{"formula": "Li1 Mn1 O4 Ti1", "sg": "P4322", "xc": "r2SCAN", "formation energy from the elements [eV atom⁻¹]": -2.67}